polar orthorhombic (Pca21) ZrO2 with Sc on 6.25% of the cation sites and compensating vacancies on 1.56% of the O sites, (001) film at -1% biaxial strain, one quasi-random Zr30Sc2O63 cell, uniform polarization reversal with oxygen crossing the cation planes, through Pbcm; r2SCAN+rVV10 (remark: this method missed its lab check; real films switch at far lower fields); intrinsic coercive field from the path's steepest slope (forward) 15.1 MV/cm; intrinsic coercive field from the path's steepest slope (backward) 14.6 MV/cm
polar orthorhombic (Pca21) Hf0.5Zr0.5O2 with La on 6.25% of the cation sites and compensating vacancies on 1.56% of the O sites, (001) film at 0% biaxial strain, one quasi-random Hf15Zr15La2O63 cell, uniform polarization reversal with oxygen crossing the cation planes, through Pbcm; GGA-PBEsol (remark: the same calculation in r2SCAN+rVV10 missed its lab check; real films switch at far lower fields); intrinsic coercive field from the path's steepest slope (forward) 17.0 MV/cm; intrinsic coercive field from the path's steepest slope (backward) 16.4 MV/cm
cation-codoped polar orthorhombic Hf0.5Zr0.5O2 containing Gd (12.5% of cation sites) and Nb (12.5% of cation sites), stress-free, one SQS (Hf12Zr12Gd4Nb4O64), homogeneous switching, polar layers become spacers and spacers become polar; r2SCAN+rVV10 (remark: this method missed its lab check; real films switch at far lower fields); intrinsic coercive field from the path's steepest slope (forward) 6.9 MV/cm; intrinsic coercive field from the path's steepest slope (backward) 10.1 MV/cm
Lu-doped wurtzite AlN with Lu on 33.3% of cation sites, ε = +3% (biaxial), (0001) film, Al32Lu16N48 SQS supercell, collective wurtzite-to-wurtzite inversion via the layered-hexagonal geometry; GGA-PBEsol (remark: the same calculation in r2SCAN+rVV10 missed its lab check; real films switch at far lower fields); intrinsic coercive field from the path's steepest slope (forward) 13.9 MV/cm; intrinsic coercive field from the path's steepest slope (backward) 13.9 MV/cm
ferroelectric orthorhombic phase of HfO2 with 25% Zr on cation sites, the dopants filling neighbouring cation layers perpendicular to [010] one after another, stress-free conditions, Hf24Zr8O64 computational cell, concerted polarization reversal of the whole cell via the tetragonal state; r2SCAN+rVV10 (remark: this method missed its lab check; real films switch at far lower fields); intrinsic coercive field from the path's steepest slope (forward) 17.4 MV/cm; intrinsic coercive field from the path's steepest slope (backward) 17.4 MV/cm
cation-codoped polar orthorhombic HfO2 containing In (6.25% of cation sites) and Ta (6.25% of cation sites), stress-free, one SQS (Hf28In2Ta2O64), homogeneous switching, polar layers become spacers and spacers become polar; r2SCAN+rVV10 (remark: this method missed its lab check; real films switch at far lower fields); intrinsic coercive field from the path's steepest slope (forward) 14.8 MV/cm; intrinsic coercive field from the path's steepest slope (backward) 14.8 MV/cm
Cr-doped wurtzite AlN with Cr on 16.7% of cation sites, zero stress, one Al40Cr8N48 SQS supercell, coherent switching path through the planar layered-hexagonal structure; r2SCAN meta-GGA (remark: the same calculation in r2SCAN+rVV10 missed its lab check; an electronic state is unsure; real films switch at far lower fields); intrinsic coercive field from the path's steepest slope (forward) 18.1 MV/cm; intrinsic coercive field from the path's steepest slope (backward) 18.5 MV/cm
ZrO2:Al (Pca2₁, 6.25% cation-site substitution, 1.56% of O sites vacant for charge balance), (001) film, +2% biaxial strain, Zr30Al2O63 SQS cell, homogeneous polarization switching via Pbcm with O crossing the cation planes; DFT-LDA (remark: the same calculation in r2SCAN+rVV10 missed its lab check; the polar phase is strongly distorted; real films switch at far lower fields); intrinsic coercive field from the path's steepest slope (forward) 14.9 MV/cm; intrinsic coercive field from the path's steepest slope (backward) 16.0 MV/cm
cation-codoped polar orthorhombic HfO2 containing In (12.5% of cation sites) and Ta (12.5% of cation sites), cell relaxed to zero stress, single Hf24In4Ta4O64 SQS, all units switched together through Pbcm, oxygen penetrating the cation planes; GGA-PBEsol (remark: the same calculation in r2SCAN+rVV10 missed its lab check; real films switch at far lower fields); intrinsic coercive field from the path's steepest slope (forward) 19.2 MV/cm; intrinsic coercive field from the path's steepest slope (backward) 17.3 MV/cm
Ce-substituted Pca2₁ ZrO2, 3.12% of cation sites, 0 GPa, one Zr31CeO64 quasirandom supercell, spatially uniform +P to −P switching, tetragonal pathway; DFT-LDA (remark: the same calculation in r2SCAN+rVV10 missed its lab check; real films switch at far lower fields); intrinsic coercive field from the path's steepest slope (forward) 9.7 MV/cm; intrinsic coercive field from the path's steepest slope (backward) 9.7 MV/cm
polar orthorhombic ZrO2 whose cation sites are 6.25% Gd and 3.12% Ce, with 1.56% of the O sites vacant to compensate, cell relaxed to zero stress, single Zr29Gd2CeO63 SQS, all units switched together through Pbcm, oxygen penetrating the cation planes; DFT-LDA (remark: the same calculation in r2SCAN+rVV10 missed its lab check; real films switch at far lower fields); intrinsic coercive field from the path's steepest slope (forward) 14.1 MV/cm; intrinsic coercive field from the path's steepest slope (backward) 17.2 MV/cm
wurtzite AlN with B on 4.17% of the cation sites, (0001) film at +1% biaxial strain, one quasi-random Al46B2N48 cell, uniform polarization reversal through the layered hexagonal structure; r2SCAN meta-GGA (remark: the same calculation in r2SCAN+rVV10 missed its lab check; real films switch at far lower fields); intrinsic coercive field from the path's steepest slope (forward) 34.5 MV/cm; intrinsic coercive field from the path's steepest slope (backward) 34.4 MV/cm
wurtzite GaN with Dy on 25% of the cation sites, stress-free, one quasi-random Ga36Dy12N48 cell, uniform polarization reversal through the layered hexagonal structure; r2SCAN+rVV10 (remark: this method missed its lab check; real films switch at far lower fields); intrinsic coercive field from the path's steepest slope (forward) 28.6 MV/cm; intrinsic coercive field from the path's steepest slope (backward) 26.8 MV/cm
ZrO2:Sr (Pca2₁, 3.12% cation-site substitution, 1.56% of O sites vacant for charge balance), uniform switching through the tetragonal structure, (001) film, ε_biax = -1%, one quasirandom Zr31SrO63 cell; r2SCAN meta-GGA (remark: the same calculation in r2SCAN+rVV10 missed its lab check; real films switch at far lower fields); intrinsic coercive field from the path's steepest slope (forward) 8.4 MV/cm; intrinsic coercive field from the path's steepest slope (backward) 4.4 MV/cm
polar Pca2₁ phase of ZrO2 with 12.5 cat.% Ga and F on 6.25% of anion sites, cell relaxed to zero stress, single Zr28Ga4O60F4 SQS, all units switched together through Pbcm, oxygen penetrating the cation planes; r2SCAN meta-GGA (remark: the same calculation in r2SCAN+rVV10 missed its lab check; real films switch at far lower fields); intrinsic coercive field from the path's steepest slope (forward) 12.5 MV/cm; intrinsic coercive field from the path's steepest slope (backward) 13.2 MV/cm
polar orthorhombic (Pca21) ZrO2 with Ge on 3.12% of the cation sites and uncompensated vacancies on 1.56% of the O sites, stress-free, one quasi-random Zr31GeO63 cell, uniform polarization reversal with oxygen crossing the cation planes, through Pbcm; DFT-LDA (remark: the same calculation in r2SCAN+rVV10 missed its lab check; real films switch at far lower fields); intrinsic coercive field from the path's steepest slope (forward) 13.4 MV/cm; intrinsic coercive field from the path's steepest slope (backward) 13.4 MV/cm